DFT results

[a collision-limit estimate on ωB97M-V//PBE0-D3(BJ)] gas-phase reaction [Ge(OtBu)2]2 → 2 Ge(OtBu)2 (remark: not checked against measurements): log10 of an upper bound on the high-pressure rate constant in s⁻¹ at 200 °C = 9.0, log10 of an upper bound on the high-pressure rate constant in s⁻¹ at 300 °C = 11.1, log10 of an upper bound on the high-pressure rate constant in s⁻¹ at 400 °C = 12.5